InTl₂Fr (#11) by r2SCAN -> electrons per atom (filled shells, Tl 6s) 1.6, band centre from the Fermi level (filled shells, Tl 6s) -5.98 eV, electrons per atom (filled shells, Tl 6p) 1.8, band centre from the Fermi level (filled shells, Tl 6p) -2.41 eV, electrons per atom (filled shells, In 5s) 1.3, band centre from the Fermi level (filled shells, In 5s) -4.86 eV
Sc₆CS₃ (#14) by r2SCAN -> electrons per atom (filled shells, Sc 3d) 1.9, band centre from the Fermi level (filled shells, Sc 3d) -2.24 eV, electrons per atom (filled shells, C 2p) 3.5, band centre from the Fermi level (filled shells, C 2p) -2.66 eV, electrons per atom (filled shells, S 3p) 4.7, band centre from the Fermi level (filled shells, S 3p) -5.34 eV
C₁₂H₁₅ClO₃ (#4) by r2SCAN+rVV10 -> electrons per atom (filled shells, Cl 3p) 5.1, band centre from the valence band top (filled shells, Cl 3p) -2.41 eV
C₆H₅N₃O₃ (#14) by r2SCAN+rVV10 -> electrons per atom (filled shells, N 2p) 2.9, band centre from the valence band top (filled shells, N 2p) -5.31 eV
GaCoMo (#107) by r2SCAN -> electrons per atom (filled shells, Ga 4p) 2.3, band centre from the Fermi level (filled shells, Ga 4p) -4.16 eV
TiY₃K₃Se₈ (#166) by r2SCAN+rVV10 -> electrons per atom (filled shells, K 3p) 6.0, band centre from the valence band top (filled shells, K 3p) -13.36 eV, electrons per atom (filled shells, Y 4d) 1.8, electrons per atom (filled shells, Ti 3d) 2.5, band centre from the valence band top (filled shells, Ti 3d) -2.30 eV, electrons per atom (filled shells, Se 4p) 4.8
AuCu₂Pt (#225) by r2SCAN -> electrons per atom (filled shells, Pt 5d) 9.3, band centre from the Fermi level (filled shells, Pt 5d) -2.96 eV, electrons per atom (filled shells, Cu 3d) 9.8, band centre from the Fermi level (filled shells, Cu 3d) -2.45 eV, electrons per atom (filled shells, Au 5d) 9.7, band centre from the Fermi level (filled shells, Au 5d) -4.84 eV
GaRhFeMn (#115) by r2SCAN -> electrons per atom (filled shells, Mn 3d) 5.5, band centre from the Fermi level (filled shells, Mn 3d) -3.20 eV, electrons per atom (filled shells, Fe 3d) 6.8, band centre from the Fermi level (filled shells, Fe 3d) -2.65 eV, electrons per atom (filled shells, Rh 4d) 8.4, band centre from the Fermi level (filled shells, Rh 4d) -3.15 eV
TiCoGe2 (Pbam) by r2SCAN -> electrons per atom (filled shells, Ge 4p) 2.9, band centre from the Fermi level (filled shells, Ge 4p) -4.11 eV
AlCu₃La₂ (#194) by r2SCAN -> electrons per atom (filled shells, Al 3p) 2.5, band centre from the Fermi level (filled shells, Al 3p) -2.38 eV
ZnCoGe (#129) by r2SCAN -> electrons per atom (filled shells, Ge 4p) 3.4, band centre from the Fermi level (filled shells, Ge 4p) -3.87 eV
AlPdLiF₆ (#163) by r2SCAN -> electrons per atom (filled shells, Pd 4d) 8.3, band centre from the valence band top (filled shells, Pd 4d) -1.10 eV, electrons per atom (filled shells, Al 3p) 0.5, band centre from the valence band top (filled shells, Al 3p) -4.74 eV, electrons per atom (filled shells, F 2p) 5.7, band centre from the valence band top (filled shells, F 2p) -3.43 eV
Zn₅Dy₄Ge₆ (#36) by r2SCAN -> electrons per atom (filled shells, Dy 5d) 2.3, band centre from the Fermi level (filled shells, Dy 5d) -3.15 eV, electrons per atom (filled shells, Zn 3d) 9.9, band centre from the Fermi level (filled shells, Zn 3d) -8.06 eV, electrons per atom (filled shells, Ge 4s) 1.5, band centre from the Fermi level (filled shells, Ge 4s) -9.20 eV
YTbCF₂ (#156) by r2SCAN -> electrons per atom (filled shells, F 2p) 5.6, band centre from the valence band top (filled shells, F 2p) -6.69 eV
tetragonal LaOCl (P4/nmm) by r2SCAN -> electrons per atom (filled shells, Cl 3p) 5.4, band centre from the valence band top (filled shells, Cl 3p) -1.81 eV
PtRhY₂Si₄ (#38) by r2SCAN -> electrons per atom (filled shells, Si 3p) 2.9, band centre from the Fermi level (filled shells, Si 3p) -3.85 eV
UAg₃Cl₂F₆ (#12) by r2SCAN+U -> electrons per atom (filled shells, Cl 3p) 5.6, band centre from the valence band top (filled shells, Cl 3p) -2.82 eV, electrons per atom (filled shells, F 2p) 5.4, band centre from the valence band top (filled shells, F 2p) -4.74 eV
ordered Sr₀.₂₅Ca₀.₇₅Sn₃ (#123) by r2SCAN -> electrons per atom (filled shells, Sn 5s) 1.7, band centre from the Fermi level (filled shells, Sn 5s) -6.87 eV, electrons per atom (filled shells, Sn 5p) 2.7, band centre from the Fermi level (filled shells, Sn 5p) -2.78 eV
MgMn5S8 (I-4m2) by r2SCAN -> electrons per atom (filled shells, Mn 3d) 5.2, band centre from the Fermi level (filled shells, Mn 3d) -3.41 eV, electrons per atom (filled shells, S 3p) 4.9, band centre from the Fermi level (filled shells, S 3p) -3.44 eV
TaPbRbS₄ (#11) by r2SCAN+rVV10 -> electrons per atom (filled shells, S 3p) 4.7, band centre from the valence band top (filled shells, S 3p) -1.72 eV
Nb₃C₂As (#194) by r2SCAN -> electrons per atom (filled shells, Nb 4d) 4.1, electrons per atom (filled shells, C 2p) 3.2, band centre from the Fermi level (filled shells, C 2p) -4.78 eV, electrons per atom (filled shells, As 4s) 1.5, band centre from the Fermi level (filled shells, As 4s) -12.00 eV, electrons per atom (filled shells, As 4p) 3.5
VCu₂Rb₂Te₄ (#21) by r2SCAN+rVV10 -> electrons per atom (filled shells, Te 5s) 1.8, band centre from the Fermi level (filled shells, Te 5s) -11.38 eV, electrons per atom (filled shells, Te 5p) 4.8, band centre from the Fermi level (filled shells, Te 5p) -2.92 eV
HgMgPbF₆ (#163) by r2SCAN -> electrons per atom (filled shells, F 2p) 5.7, band centre from the valence band top (filled shells, F 2p) -2.79 eV
In₃La₈ (#12) by r2SCAN -> electrons per atom (filled shells, In 5p) 2.0, band centre from the Fermi level (filled shells, In 5p) -1.33 eV
In₂Ca₅As (#140) by r2SCAN -> electrons per atom (filled shells, In 5s) 1.5, band centre from the Fermi level (filled shells, In 5s) -5.28 eV, electrons per atom (filled shells, In 5p) 3.2, band centre from the Fermi level (filled shells, In 5p) -1.22 eV, electrons per atom (filled shells, As 4s) 1.8, band centre from the Fermi level (filled shells, As 4s) -10.22 eV
Sr3Ca2YTe6 (C2/m) by r2SCAN+rVV10 -> electrons per atom (filled shells, Y 4d) 2.1, electrons per atom (filled shells, Te 5s) 1.8, band centre from the Fermi level (filled shells, Te 5s) -12.25 eV, electrons per atom (filled shells, Te 5p) 5.2, band centre from the Fermi level (filled shells, Te 5p) -3.83 eV
C₁₂H₂₄Cl₄CuN₆O₈S₂ (#2) by r2SCAN+rVV10 -> electrons per atom (filled shells, N 2p) 4.2, band centre from the valence band top (filled shells, N 2p) -6.17 eV, electrons per atom (filled shells, H 1s) 0.5, band centre from the valence band top (filled shells, H 1s) -7.54 eV, electrons per atom (filled shells, Cu 3d) 9.3, band centre from the valence band top (filled shells, Cu 3d) -2.24 eV
Y2MnIr4Ga3 (P-4m2) by r2SCAN -> electrons per atom (filled shells, Ga 4s) 1.2, band centre from the Fermi level (filled shells, Ga 4s) -7.38 eV, electrons per atom (filled shells, Ga 4p) 2.3, band centre from the Fermi level (filled shells, Ga 4p) -3.55 eV
SnAg₂BaTe₄ (#23) by r2SCAN+rVV10 -> electrons per atom (filled shells, Ag 4d) 9.9, band centre from the Fermi level (filled shells, Ag 4d) -4.50 eV, electrons per atom (filled shells, Ba 5p) 6.0, band centre from the Fermi level (filled shells, Ba 5p) -14.15 eV, electrons per atom (filled shells, Sn 5s) 1.4, band centre from the Fermi level (filled shells, Sn 5s) -8.81 eV
AlAu₃Ag (#14) by r2SCAN -> electrons per atom (filled shells, Ag 4d) 9.8, band centre from the Fermi level (filled shells, Ag 4d) -4.77 eV, electrons per atom (filled shells, Au 5d) 9.7, band centre from the Fermi level (filled shells, Au 5d) -4.85 eV, electrons per atom (filled shells, Al 3p) 2.4, band centre from the Fermi level (filled shells, Al 3p) -4.29 eV
CuCo₂FeN (#123) by r2SCAN -> electrons per atom (filled shells, Fe 3d) 6.6, band centre from the Fermi level (filled shells, Fe 3d) -3.19 eV, electrons per atom (filled shells, Co 3d) 7.7, band centre from the Fermi level (filled shells, Co 3d) -2.52 eV, electrons per atom (filled shells, Cu 3d) 9.8, band centre from the Fermi level (filled shells, Cu 3d) -2.90 eV
TiTa14Nb (Cmmm) by r2SCAN -> electrons per atom (filled shells, Ti 3d) 2.8, band centre from the Fermi level (filled shells, Ti 3d) -1.27 eV, electrons per atom (filled shells, Ta 5d) 4.0, band centre from the Fermi level (filled shells, Ta 5d) -1.70 eV, electrons per atom (filled shells, Nb 4d) 4.4, band centre from the Fermi level (filled shells, Nb 4d) -1.66 eV